DFT results

compound, space group, theory, result
Hg2Cd, I4/mmm, r2SCAN+rVV10, crystal elongation from the Wulff construction 1.23; particle flatness (Wulff model) 1; surface area fraction of the dominant form on the equilibrium crystal shape 35 %; area-averaged γ of the equilibrium crystal shape (ECS) 0.59 J m⁻²; 5 nm particle formation energy 0.101 eV atom⁻¹; Wadell sphericity of the Wulff polyhedron 0.94
trigonal Rh3Sc2Sn, "P-3m1, trigonal", r2SCAN meta-GGA, crystal elongation from the Wulff construction 1.07; particle flatness (Wulff model) 1; surface area fraction of the dominant form on the equilibrium crystal shape 42 %; area-averaged γ of the equilibrium crystal shape (ECS) 1.46 J m⁻²; 5 nm particle formation energy -0.778 eV atom⁻¹; Wadell sphericity of the Wulff polyhedron 0.93
tetragonal HfSnY, "P4/nmm, tetragonal", r2SCAN meta-GGA, crystal elongation from the Wulff construction 1; particle flatness (Wulff model) 1.68; surface area fraction of the dominant form on the equilibrium crystal shape 41 %; area-averaged γ of the equilibrium crystal shape (ECS) 1.10 J m⁻²; 5 nm particle formation energy -0.384 eV atom⁻¹; Wadell sphericity of the Wulff polyhedron 0.87
Sc5SiTe5, C2/m, r2SCAN+rVV10, crystal elongation from the Wulff construction 1.13; particle flatness (Wulff model) 1.1; surface area fraction of the dominant form on the equilibrium crystal shape 36 %; area-averaged γ of the equilibrium crystal shape (ECS) 0.61 J m⁻²; 5 nm particle formation energy -1.162 eV atom⁻¹; Wadell sphericity of the Wulff polyhedron 0.83
monoclinic BaTeO3 (barium tellurite), "P2_1/m, monoclinic", r2SCAN meta-GGA, crystal elongation from the Wulff construction 1.08; particle flatness (Wulff model) 1.596; surface area fraction of the dominant form on the equilibrium crystal shape 45 %; area-averaged γ of the equilibrium crystal shape (ECS) 0.28 J m⁻²; 5 nm particle formation energy -2.049 eV atom⁻¹; Wadell sphericity of the Wulff polyhedron 0.81
inverse spinel Zn2SnO4, Imma, r2SCAN meta-GGA, crystal elongation from the Wulff construction 1.05; particle flatness (Wulff model) 1.24; surface area fraction of the dominant form on the equilibrium crystal shape 25 %; area-averaged γ of the equilibrium crystal shape (ECS) 1.29 J m⁻²; 5 nm particle formation energy -1.598 eV atom⁻¹; Wadell sphericity of the Wulff polyhedron 0.942
monoclinic C5Hf5Nb, "C2/m, monoclinic", r2SCAN meta-GGA, crystal elongation from the Wulff construction 1.07; particle flatness (Wulff model) 1.06; surface area fraction of the dominant form on the equilibrium crystal shape 35 %; area-averaged γ of the equilibrium crystal shape (ECS) 1.838 J m⁻²; 5 nm particle formation energy -0.693 eV atom⁻¹; Wadell sphericity of the Wulff polyhedron 0.80
cubic Ca3Co4Ge4, "I-43m, cubic", r2SCAN meta-GGA, crystal elongation from the Wulff construction 1; particle flatness (Wulff model) 1; area-averaged γ of the equilibrium crystal shape (ECS) 1.31 J m⁻²; 5 nm particle formation energy -0.261 eV atom⁻¹; Wadell sphericity of the Wulff polyhedron 0.98; area fraction of {100} facets in the Wulff shape 0.0 %